First-principles data

TASK gives the (110) surface of YScRuAg (space group P4mm) (11.7 Å film) a work function φ of 3.21 eV.